Simulation summary

Ru(0001) (clean) vs. a-Ta2O5 (4.7 OH nm⁻²), initial uptake of bis(ethylcyclopentadienyl)ruthenium after the inhibitor trimethoxy(propyl)silane (100 Pa; a layer with a one-molecule gap in each cell wherever it stays), p_precursor = 10 Pa
functional: transition-state theory on rev-vdW-DF2//r²SCAN+rVV10 (no better than guessing on published processes)
remark: this method missed its lab check on sticking probabilities; first steps on ideal surfaces, not a film's selectivity; one patch of a glass that a learned potential made; the limits are for a further step that takes 1 s or no time; the slab has a lower form; this approach missed its lab check on selectivity; uptake on Ta2O5 is rough
lower limit of log10 of the uptake-rate ratio Ru(0001)/Ta2O5 at 150 °C: 6.5
upper bound of log_10(r_Ru(0001)/r_Ta2O5), r = uptake rate, at 150 °C: 16.7